Calculated properties

HSE06+D3(BJ) run on Sn5PbAs6 [Cm] (remark: doubtful: the gap is so narrow that the bands may be inverted) finished: hole effective mass mh* harmonically averaged over directions = 0.301 m_e
r2SCAN+rVV10 run on CaLuLiS3 [C2/m] finished: hole effective mass mh* harmonically averaged over directions = 0.626 m_e
DFT-PBEsol run on CsRbI2S6 [Pm] (remark: doubtful: the gap is so narrow that the bands may be inverted) finished: hole effective mass mh* harmonically averaged over directions = 0.511 m_e
vdW-DF run on Al4InN5 [R-3m] finished: hole effective mass mh* harmonically averaged over directions = 0.883 m_e
TPSS run on Mg2AsP7 [P1] finished: hole effective mass mh* harmonically averaged over directions = 0.360 m_e, ΔH_mix relative to MgP4 (P21/c) and MgAs4 (P21/c) = 13.52 meV/atom
r2SCAN+D3(BJ) run on LaLuTa2O8 [C2] finished: hole effective mass mh* harmonically averaged over directions = 1.933 m_e
DFT-PBEsol run on HfK2Br6 [C2/m] (remark: doubtful) finished: hole effective mass mh* harmonically averaged over directions = 1.387 m_e
DFT-r2SCAN run on K3FrI4 [Cmmm] finished: hole effective mass mh* harmonically averaged over directions = 1.230 m_e
HLE17 run on Zn4Se2STe [Pm] finished: hole effective mass mh* harmonically averaged over directions = 0.392 m_e
r2SCAN+rVV10 run on MnCaBrCl5 [P1] finished: hole effective mass mh* harmonically averaged over directions = 2.255 m_e, highest Γ-point phonon frequency of the simulation cell = 347.9 cm⁻¹, maximum atom-resolved spin moment = 3.034 Bohr magnetons, ΔH_mix relative to CaMnCl6 (C2) and CaMnBr6 (C2) = -1.455 meV/atom
DFT-PBEsol run on Al2B3P4Sb [R3m] finished: hole effective mass mh* harmonically averaged over directions = 0.346 m_e
DFT-PBEsol run on PbSrBa2TeS3 [Pm] (remark: doubtful) finished: hole effective mass mh* harmonically averaged over directions = 0.577 m_e
DFT-r2SCAN run on Zn6CdO7 [R3m] finished: hole effective mass mh* harmonically averaged over directions = 0.619 m_e
DFT-r2SCAN run on K2RbSc3Te6 [Cm] (remark: doubtful) finished: hole effective mass mh* harmonically averaged over directions = 0.358 m_e
r2SCAN+D3(BJ)-ATM run on Be2ZnMgSe4 [I-4] finished: hole effective mass mh* harmonically averaged over directions = 0.523 m_e, highest Γ-point phonon frequency of the simulation cell = 513.0 cm⁻¹, ΔH_mix relative to MgBeSe2 (I-42d) and ZnBeSe2 (I-42d) = 6.322 meV/atom
r2SCAN+D3(BJ) run on AlCuTe2 [Pm] finished: hole effective mass mh* harmonically averaged over directions = 0.353 m_e